Calculated properties

Task: estimate the DFT-LDA result for a S dopant on an O site (S(O)) in double perovskite OsNiBa2O6 (1 in 24) (remark: doubtful: it includes the strain energy of another functional's geometry).
Answer: ΔE_sub 3.7 eV

Task: estimate the PBEsol+D3 result for Li2KAsBr6 [R-3].
Answer: calculated band gap 3.1 eV

Q: What does r²SCAN+rVV10 give for the neutral Ni vacancy (V(Ni)) (14-fold site) in YCo4Ni8 intermetallic [C2/m] (26-atom cell, from the pure elements) (remark: doubtful: it includes the strain energy of another functional's geometry)?
A: The ΔE_f is 1.6 eV.

Q: What does r²SCAN give for Cu substituting for Ge in FeGe2 [I4/mcm] (1 in 16)?
A: The density of states within about 0.4 eV of the Fermi energy is 0.405 states/eV per atom, the near-E_F spin polarization is -11.82 %, the total spin magnetic moment of the cell is 14.11 Bohr magnetons and the maximum local spin moment is 2.104 Bohr magnetons.

Q: What does r²SCAN give for GeSeO [P31]?
A: The cell volume per atom is 21 Å^3/atom.

Task: estimate the r²SCAN result for Ti2Ag3LiK4S8 [P1].
Answer: photon energy at which the absorption coefficient reaches 10 μm⁻¹ 2.280 eV, reflectivity R(λ = 589 nm) 20.41 %, n at 589 nm 2.605, extinction coefficient κ (λ = 589 nm) 0.310, n at 193 nm 1.841 and extinction coefficient κ (λ = 193 nm) 1.111

Task: estimate the r²SCAN result for MnPd4Cu4 intermetallic [I4/mmm].
Answer: cell volume per atom 13 Å^3/atom

Q: What does MS-PBEl give for the (10-10) surface plane of cesium magnesium bromide (CsMgBr3) [P63/mmc] (13.1 Å film)?
A: The ionization potential (IP) is 5.9 eV.